Q: What does DFT (PBEsol) give for KNaPb7 (space group P3m1) (remark: doubtful: it includes the strain energy of another functional's geometry)?
A: The mixing enthalpy with respect to P-3m1 K2Pb7 and P-3m1 Na2Pb7 is 1.869 meV per atom.